DFT results

| Crystal | Space group | Functional | Interband ε2 (0.5 eV) | Interband ε2 (0.75 eV) | Interband ε2 (1 eV) | Interband ε2 (1.25 eV) | Interband ε2 (1.5 eV) | Interband ε2 (2 eV) |
|---|---|---|---|---|---|---|---|---|
| monoclinic Au6CuPt2 | C2/m | r2SCAN meta-GGA | 42 | 27 | 22 | 22 | 21 | 16 |